Simulation summary

compound  symmetry  system  theory  remark  result
Ti4GaSiC2  P-6m2  neutral Ga antisite on the Ti site (site 2 of 2), 32-atom cell  DFT-LDA  -  DOS near EF (about ±0.4 eV) 0.375 states/eV per atom
Ca2BiAs  P4/mmm  (110) surface, 12.5 Å film  HSE  -  work function φ 3.66 eV
Cu3Si  P6_3/mmc  -  HSE  -  DOS near EF (about ±0.2 eV) 0.208 states/eV per atom
Bi2SeO6  Ccce  (110) surface, 8.0 Å film  HISS+SOC  -  CBM depth below vacuum 3.84 eV
Mo8Ru(110) surface  I4/mmm  19.8 Å film  HSE  -  calculated band gap Eg 0.00 eV
RaThN2  P6_3/mmc  neutral vacant N site, 32-atom cell  r²SCAN  -  calculated E_gap (HOMO-LUMO) 0.000 eV
Hf2TiCrC4  C2/m  -  HSE  doubtful: it includes the strain energy of another functional's geometry  E_form -0.60 eV atom⁻¹
In3GaSb4  C2  -  vdW-DF-C09  -  DOS near EF (about ±0.4 eV) 0.428 states/eV per atom
NiZrF6  R-3  neutral vacant Ni site, 32-atom cell  MN15  doubtful: the run may have ended in a false, metastable or unconverged electronic or spin state  calculated maximum bandgap in the neighbourhood of the Fermi energy 2.751 eV; net spin magnetisation per cell 4 μ_B; max. atomic spin moment ms 1.233 μ_B
Ba2AuSe(010) surface  Pmmn  13.1 Å film  HSEsol  -  calculated band gap Eg 0.00 eV
Bi4As3  R-3m  substitutional Sb on the Bi site (3-fold site), 1 in 16  r²SCAN  doubtful: the cells may differ in a second way, such as a distortion that only some of them made, so their differences needn't come from the stated change  a 4.047 Å; cell length c 42.85 Å; average nearest-neighbor distance at the 3-coordinate dopant site 2.677 Å; per-atom volume change ΔV/V0 3.483 %
Mn2Ga5(100) surface  P4/mbm  13.0 Å film  BEEF-vdW  doubtful: it includes the strain energy of another functional's geometry  surface energy γ 1.07 J/m2